* Cs2AuF4 (I4/mmm), -1.2% biaxial strain in the (001) plane: PBEsol out-of-plane strain ε_⊥ for the (001) orientation 0.964 %
* Hg2SSe (P3m1): PBE bulk modulus B 46 GPa